{"compound": "NbPtZn", "space_group": "Immm", "method": "r²SCAN", "bare conduction-electron plasma energy Ep [eV]": 4.26, "unscreened plasma energy (minimum over polarisation directions) [eV]": 3.09, "lowest plasmon frequency [eV]": 14.77, "plasmonic quality factor −ε1/ε2 at 633 nm": 0.19, "solar absorptance of an opaque sample [%]": 39, "T_lum (film thickness 10 nm) [%]": 16}
{"compound": "CoSe₅", "space_group": "P2/m", "method": "r²SCAN", "bare conduction-electron plasma energy Ep [eV]": 3.19, "unscreened plasma energy (minimum over polarisation directions) [eV]": 1.52, "lowest plasmon frequency [eV]": 6.57, "solar absorptance of an opaque sample [%]": 49, "T_lum (film thickness 10 nm) [%]": 22, "spectral extent of optical hyperbolicity [eV]": 0.14}
{"compound": "Ag₅AuSn₂", "space_group": "Pbam", "method": "r²SCAN", "bare conduction-electron plasma energy Ep [eV]": 7.17, "unscreened plasma energy (minimum over polarisation directions) [eV]": 7.01, "plasmonic quality factor −ε1/ε2 at 633 nm": 1.3, "solar absorptance of an opaque sample [%]": 21, "T_lum (film thickness 10 nm) [%]": 32, "spectral extent of optical hyperbolicity [eV]": 0.00}
{"compound": "La₃Rh₄Sn₄", "space_group": "I4̄3m", "method": "r²SCAN", "bare conduction-electron plasma energy Ep [eV]": 1.63, "lowest plasmon frequency [eV]": 12.44, "solar absorptance of an opaque sample [%]": 46, "T_lum (film thickness 10 nm) [%]": 22, "⟨ε2^inter⟩ (800–2500 nm)": 31}
{"compound": "YMg5Ir", "space_group": "Cmcm", "method": "r²SCAN", "bare conduction-electron plasma energy Ep [eV]": 3.94, "unscreened plasma energy (minimum over polarisation directions) [eV]": 3.11, "lowest plasmon frequency [eV]": 12.24, "plasmonic quality factor −ε1/ε2 at 633 nm": 0.70, "solar absorptance of an opaque sample [%]": 30, "T_lum (film thickness 10 nm) [%]": 28}
{"compound": "TiNi6Pd", "space_group": "P4/mmm", "method": "r²SCAN", "bare conduction-electron plasma energy Ep [eV]": 4.26, "unscreened plasma energy (minimum over polarisation directions) [eV]": 4.09, "plasmonic quality factor −ε1/ε2 at 633 nm": 0.34, "solar absorptance of an opaque sample [%]": 32, "T_lum (film thickness 10 nm) [%]": 14, "spectral extent of optical hyperbolicity [eV]": 0.00}
{"compound": "Sc₂VC₃", "space_group": "Pbam", "method": "r²SCAN", "bare conduction-electron plasma energy Ep [eV]": 2.54, "unscreened plasma energy (minimum over polarisation directions) [eV]": 1.96, "lowest plasmon frequency [eV]": 14.54, "solar absorptance of an opaque sample [%]": 54, "T_lum (film thickness 10 nm) [%]": 38, "spectral extent of optical hyperbolicity [eV]": 0.00}
{"compound": "ScNiRuAl", "space_group": "F4̄3m", "method": "r²SCAN", "bare conduction-electron plasma energy Ep [eV]": 2.64, "lowest plasmon frequency [eV]": 15.72, "plasmonic quality factor −ε1/ε2 at 633 nm": 0.00, "solar absorptance of an opaque sample [%]": 44, "T_lum (film thickness 10 nm) [%]": 34, "⟨ε2^inter⟩ (800–2500 nm)": 50}
{"compound": "MgPd₇Te₂", "space_group": "I4/mmm", "method": "r²SCAN", "bare conduction-electron plasma energy Ep [eV]": 3.52, "unscreened plasma energy (minimum over polarisation directions) [eV]": 3.44, "plasmonic quality factor −ε1/ε2 at 633 nm": 0.38, "solar absorptance of an opaque sample [%]": 38, "T_lum (film thickness 10 nm) [%]": 23, "spectral extent of optical hyperbolicity [eV]": 0.00}
{"compound": "ZrAuZn₁₁", "space_group": "C2/m", "method": "r²SCAN", "bare conduction-electron plasma energy Ep [eV]": 5.02, "unscreened plasma energy (minimum over polarisation directions) [eV]": 4.17, "lowest plasmon frequency [eV]": 12.91, "plasmonic quality factor −ε1/ε2 at 633 nm": 0.02, "solar absorptance of an opaque sample [%]": 37, "T_lum (film thickness 10 nm) [%]": 19}
{"compound": "YCu3Au2", "space_group": "P6/mmm", "method": "r²SCAN", "bare conduction-electron plasma energy Ep [eV]": 6.00, "unscreened plasma energy (minimum over polarisation directions) [eV]": 4.97, "lowest plasmon frequency [eV]": 5.62, "plasmonic quality factor −ε1/ε2 at 633 nm": 0.74, "solar absorptance of an opaque sample [%]": 31, "T_lum (film thickness 10 nm) [%]": 41}
{"compound": "NiPd₅Al₆", "space_group": "Immm", "method": "r²SCAN", "bare conduction-electron plasma energy Ep [eV]": 7.14, "unscreened plasma energy (minimum over polarisation directions) [eV]": 6.74, "lowest plasmon frequency [eV]": 18.08, "plasmonic quality factor −ε1/ε2 at 633 nm": 1.7, "solar absorptance of an opaque sample [%]": 29, "T_lum (film thickness 10 nm) [%]": 65}